According to r2SCAN, Ag2 Hg1 Pd4 Zn1 [P4/mmm, tetragonal] (m/n superlattice, m = 1, n = 1) (remark: doubtful) has a lattice constant c of 7.024 Å.